HSE run on Pt₂Cu(0001) slab (P6₃/mmc), 6.6 Å film (remark: doubtful: it includes the strain energy of another functional's geometry) finished: surface energy σ = 1.0 J/m^2
GGA-PBEsol run on Sc₈P₃S₄O (R-3m), I_S (site 1 of 2), 1 in 8 finished: substitutional energy = 1.8 eV
HSE run on Na2SrSnI6 (R3), Te substituting for I (site 1 of 2), 1 in 18 finished: computed width of the largest electronic gap close to E_F = 2.499 eV, computed energy gap between occupied and unoccupied states = 0.840 eV, total spin magnetic moment of the cell = 1 μ_B, highest spin magnetic moment among all atomic sites = 0.315 μ_B
HSE run on CoCu₂Al, (11-20)-oriented film, about 8 Å thick, with Sn for the outermost Al (remark: doubtful) finished: work function φ = 4.3 eV
vdW-DF2 run on MgPb4S2Se3 (R3m) finished: hole conductivity effective mass (directional harmonic mean) = 0.181 m₀
PET-OMat-S+D3(BJ) (machine-learned potential) run on α-As₂Se₃, Cl_Se (site 1 of 3), 1 in 24 finished: substitutional energy = -0.5 eV
OFR2 run on Ru₂SnPb₃ (Fmm2) finished: ΔE_f = 0.1 eV per atom
rVV10 run on TiP₂S₆ (R3) finished: hole conductivity effective mass (directional harmonic mean) = 1.220 m₀, G_Hill = 14.65 GPa, E_VRH = 36.28 GPa, c11 = 70.20 GPa, c12 = 20.83 GPa
GGA-PBEsol run on Sr₃MgP (Pm-3m), V_Mg⁰, 40-atom cell, from the pure elements (remark: doubtful) finished: E_f = 0.3 eV
GGA-PBEsol run on LaRuSi₂ (P2₁/m), Au_Ru, 1 in 8 finished: substitutional energy = 0.8 eV
r²SCAN run on Ba₃Si₂GeO₉ (R-3m) finished: ΔE_f = -2.8 eV per atom
HSE run on HfTi2VSe8, sheet (remark: doubtful: the cells may be in different spin or electronic states, so their differences needn't come from the stated change) finished: highest spin magnetic moment among all atomic sites = 1.834 μ_B
r²SCAN run on Cs₂LiFeCl₆, (110)-oriented film, about 14 Å thick, with F for the outermost Cl finished: electron affinity = 5.1 eV
r²SCAN+SOC run on AlB2-type HfB₂(10-11) slab, 10.6 Å film (remark: doubtful: it includes the strain energy of another functional's geometry) finished: surface energy σ = 3.1 J/m^2
GGA-PBEsol run on InGa₅PAs₅ (Pm), Cd_Ga (site 4 of 5), 1 in 10 finished: substitutional energy = 1.1 eV
r²SCAN+SOC run on Y₃Pt₂Ni (P2₁/m), Sr_Y (next to 1 Ni and 6 Pt), 1 in 12 finished: average DOS within approximately ±0.4 eV of the Fermi level = 0.607 states/eV per atom